At the r2SCAN-L level, Al3GaS4Se2 (#8) shows a volume of 24.3 Å3/atom. At the GGA-PBEsol level, ScSn3 (#194) shows a volume of 23.9 Å3/atom. According to EAM (force field), AgCu9 (#12) has a volume of 12.4 Å3/atom. At the r²SCAN level, Sc4Cu3AuGa4 (#6) shows a volume of 16.9 Å3/atom. At the HSE12s level, AlB2SbAs2 (#8) (remark: doubtful: it relaxed to a cell whose proportions differ from the given one's by over 8%) shows a volume of 17.8 Å3/atom. At the SevenNet-0 (machine-learned potential) level, Na2AgPO4 (#121) shows a volume of 14.3 Å3/atom. At the r2SCAN+D3(BJ) level, Zr4S5SeTe2 (#6) shows a volume of 25.8 Å3/atom. According to HSE, La3PdPtGe2 (#15) has a volume of 25.5 Å3/atom.